Simulation summary

crystal; symmetry; method; E_B of the lowest-lying direct exciton [eV]; index of refraction at 589 nm (excitons included); lab value
KHO; P21; HSE06+BSE; 1.004; 1.697; KHO (P21/m): refractive index 1.486 (at 589 nm, least principal value)